DFT results

Within r2SCAN+rVV10, an Al atom (bonded to 3 Cl, and to 3 O of the surface) of intact adsorbed AlCl3 on AlN(0001) with OH (θ = 3/4) and H$_2$O (θ = 1/4) coadsorbed on separate top-layer Al atoms (1.00 nm⁻² coverage) (remark: the slab has an unscreened polarization field; the surface is metastable, as it has a lower form; a bond of the surface opens) is found to have a d$_{min}$(Al–Cl) of 2.26 angstrom, a longest Al–Cl bond of 2.30 angstrom, a length of the shortest bond from aluminum to surface oxygen of 1.95 angstrom, a d$_{max}$(Al–O) to the surface of 1.98 angstrom and a height relative to the topmost heavy atom of the surface before adsorption of 1.1 angstrom.